Simulation summary

According to r2SCAN molecular dynamics, one impact of a neutral 25 eV Ar atom on initially bare TiN(100), after 5.6 exchanges per nm² of N for O (incidence along the surface normal, lateral distance 1.02 Å to an O at the top and 1.35 Å to a Ti 0.2 Å below the top, slab temperature 0 K) (remark: not checked against measurements; one trajectory, not a mean) has an Ar kinetic energy after reflection of 4.11 eV, a fraction of incident energy retained by the reflected Ar of 16.4 %, an Ar reflection angle (from the surface normal) of 14 ° and an Ar scattering angle on reflection (0 = undeflected) of 166 °.
According to r2SCAN molecular dynamics, one impact of a neutral 25 eV Ar atom on hydroxylated m-HfO2 (-111) bearing 2.3 on-top and 2.3 bridge-bonded OH/nm², after replacement of OH by Cl at 4.6/nm² (normal incidence, aimed 0.1 Å from the highest Hf atom, on a line passing 1.97 Å from an Cl 1.2 Å above the top and 0.10 Å from an Hf 0.3 Å below the top, slab at 0 K) (remark: not checked against measurements; the total energy wasn't well conserved; one trajectory, not a mean) has an Ar kinetic energy after reflection of 10.66 eV and a fraction of incident energy retained by the reflected Ar of 42.6 %.
At the r2SCAN molecular dynamics level, one impact of a neutral 35 eV Ar atom on Si0.5Ge0.5(100)-2×1 passivated with one chlorine atom per dimer atom (0° incidence, targeted 0.1 Å from the center of the widest gap between the uppermost atoms, passing 1.85 Å from Ge at −1.2 Å and 0.23 Å from Ge at −2.5 Å relative to the top, 0 K slab) (remark: not checked against measurements; the slab is thin for this impact; one trajectory, not a mean) shows an Ar kinetic energy after reflection of 2.86 eV, a fraction of incident energy retained by the reflected Ar of 8.2 %, an Ar reflection angle (from the surface normal) of 8 ° and an Ar scattering angle on reflection (0 = undeflected) of 172 °.